Calculated properties

- adsorbed AlF on the (100) surface of iridium, 1.19 nm² cell: r²SCAN+rVV10//rev-vdW-DF2 (remark: not checked against measurements) average E_ads at 0.8 adsorbates/nm², negative for exothermic adsorption -4.71 eV, average E_ads at 3.4 adsorbates/nm², negative for exothermic adsorption -4.99 eV, average E_ads at 6.7 adsorbates/nm², negative for exothermic adsorption -5.01 eV, average E_ads at 8.4 adsorbates/nm², negative for exothermic adsorption -4.92 eV, average E_ads at 10.1 adsorbates/nm², negative for exothermic adsorption -4.82 eV, average E_ads at 11.8 adsorbates/nm², negative for exothermic adsorption -4.68 eV